Simulation summary

Formula, Space group, Theory, Result
La₂Fe₂C₂N, #12, r2SCAN, mean net atomic charge of La from Bader analysis 1.58 e; mean net atomic charge of Fe from Bader analysis 0.76 e; mean net atomic charge of C from Bader analysis -1.54 e; mean net atomic charge of N from Bader analysis -1.60 e
Y2ScMg8, C2/m, r2SCAN, mean net atomic charge of Y from Bader analysis 0.92 e; mean net atomic charge of Sc from Bader analysis 0.75 e; mean net atomic charge of Mg from Bader analysis -0.32 e
Na₃PuTi₂Te₆ (sodium plutonium titanium telluride), #12, r²SCAN+rVV10, mean net atomic charge of Na from Bader analysis 0.85 e; mean net atomic charge of Pu from Bader analysis 1.54 e; mean net atomic charge of Ti from Bader analysis 1.48 e; mean net atomic charge of Te from Bader analysis -1.17 e
Tl₃Cu₂SnBr₉ (thallium copper tin bromide), #164, r²SCAN+rVV10, mean net atomic charge of Tl from Bader analysis 0.76 e; mean net atomic charge of Cu from Bader analysis 0.71 e; mean net atomic charge of Sn from Bader analysis 1.50 e; mean net atomic charge of Br from Bader analysis -0.58 e
rubidium barium orthophosphate (RbBaPO₄), #62, r2SCAN, mean net atomic charge of Rb from Bader analysis 0.86 e; mean net atomic charge of Ba from Bader analysis 1.67 e; mean net atomic charge of P from Bader analysis 3.84 e; mean net atomic charge of O from Bader analysis -1.59 e
CsCl-type CaHg, #221, r2SCAN, mean net atomic charge of Ca from Bader analysis 1.36 e; mean net atomic charge of Hg from Bader analysis -1.36 e
KNa₂LaBr₆ (potassium sodium lanthanum bromide), #146, r²SCAN+rVV10, mean net atomic charge of K from Bader analysis 0.85 e; mean net atomic charge of Na from Bader analysis 0.88 e; mean net atomic charge of La from Bader analysis 2.03 e; mean net atomic charge of Br from Bader analysis -0.77 e
intermetallic Nb₁₂NiIn₃, #47, r2SCAN, mean net atomic charge of Nb from Bader analysis 0.29 e; mean net atomic charge of Ni from Bader analysis -1.04 e; mean net atomic charge of In from Bader analysis -0.81 e
Ce₄As₃ (cerium arsenide), #220, r²SCAN+rVV10, mean net atomic charge of Ce from Bader analysis 1.31 e; mean net atomic charge of As from Bader analysis -1.75 e
HoCuSi (holmium copper silicide), #194, r2SCAN, mean net atomic charge of Ho from Bader analysis 1.64 e; mean net atomic charge of Cu from Bader analysis -0.61 e; mean net atomic charge of Si from Bader analysis -1.03 e
C₄₈H₂₆S₂, #5, r²SCAN+rVV10, mean net atomic charge of C from Bader analysis -0.05 e; mean net atomic charge of H from Bader analysis 0.06 e; mean net atomic charge of S from Bader analysis 0.29 e
Cs2Ag2Cl5, P4/mmm, r²SCAN+rVV10, mean net atomic charge of Cs from Bader analysis 0.87 e; mean net atomic charge of Ag from Bader analysis 0.71 e; mean net atomic charge of Cl from Bader analysis -0.63 e
intermetallic ScTiIr₂, #123, r2SCAN, mean net atomic charge of Sc from Bader analysis 1.61 e; mean net atomic charge of Ti from Bader analysis 1.60 e; mean net atomic charge of Ir from Bader analysis -1.61 e
W₂Ru₅GaB₂ (tungsten ruthenium gallium boride), #127, r2SCAN, mean net atomic charge of W from Bader analysis 0.94 e; mean net atomic charge of Ru from Bader analysis -0.41 e; mean net atomic charge of Ga from Bader analysis 0.47 e; mean net atomic charge of B from Bader analysis -0.14 e
C₁₃H₁₄FNO₂S₂Si, #2, r²SCAN+rVV10, mean net atomic charge of F from Bader analysis -0.65 e
Ag₂In₂SnS₆ (silver indium tin sulfide), #12, r2SCAN, mean net atomic charge of Ag from Bader analysis 0.51 e; mean net atomic charge of In from Bader analysis 1.42 e; mean net atomic charge of Sn from Bader analysis 1.67 e; mean net atomic charge of S from Bader analysis -0.92 e
KAgUCl₆ (potassium silver uranium chloride), #163, r²SCAN+U, mean net atomic charge of K from Bader analysis 0.89 e; mean net atomic charge of Ag from Bader analysis 0.64 e; mean net atomic charge of U from Bader analysis 2.45 e; mean net atomic charge of Cl from Bader analysis -0.66 e
Pt₉Zn₂Sb (platinum zinc antimonide), #123, r2SCAN, mean net atomic charge of Pt from Bader analysis -0.30 e; mean net atomic charge of Zn from Bader analysis 0.81 e; mean net atomic charge of Sb from Bader analysis 1.07 e
intermetallic Ta₅Nb₄Al, #12, r2SCAN, mean net atomic charge of Ta from Bader analysis -0.08 e; mean net atomic charge of Nb from Bader analysis 0.11 e; mean net atomic charge of Al from Bader analysis -0.06 e
C₁₀H₁₀O₂S₂, #15, r²SCAN+rVV10, mean net atomic charge of C from Bader analysis 0.09 e; mean net atomic charge of H from Bader analysis 0.09 e; mean net atomic charge of O from Bader analysis -1.17 e; mean net atomic charge of S from Bader analysis 0.25 e
Ru₂SnP (ruthenium tin phosphide), #59, r2SCAN, mean net atomic charge of Ru from Bader analysis -0.18 e; mean net atomic charge of Sn from Bader analysis 0.47 e; mean net atomic charge of P from Bader analysis -0.11 e
intermetallic Y₄CoPt₃, #25, r2SCAN, mean net atomic charge of Y from Bader analysis 1.69 e; mean net atomic charge of Co from Bader analysis -1.13 e; mean net atomic charge of Pt from Bader analysis -1.87 e
Sr₄PtTi₃O₁₂ (strontium platinum titanium oxide), #83, r2SCAN, mean net atomic charge of Sr from Bader analysis 1.63 e; mean net atomic charge of Pt from Bader analysis 1.67 e; mean net atomic charge of Ti from Bader analysis 2.32 e; mean net atomic charge of O from Bader analysis -1.26 e
BaBiGaO₄ (barium bismuth gallium oxide), #11, r2SCAN, mean net atomic charge of Ba from Bader analysis 1.63 e; mean net atomic charge of Bi from Bader analysis 1.79 e; mean net atomic charge of Ga from Bader analysis 1.86 e; mean net atomic charge of O from Bader analysis -1.32 e